anti-CdI2-type Ta2C
functional: PBEsol
enthalpy of formation: -0.65 eV per atom
observed: formation enthalpy -210 kJ/mol (298.15 K)

In2CO (#160)
functional: PBEsol
remark: doubtful: it includes the strain energy of another functional's geometry
enthalpy of formation: -0.07 eV per atom

YGa3O6 (R3)
functional: SevenNet-0 (machine-learned potential)
enthalpy of formation: -2.24 eV per atom

CrTaSe4 (Pmn21)
functional: MS2
remark: doubtful: it includes the strain energy of another functional's geometry
enthalpy of formation: -0.72 eV per atom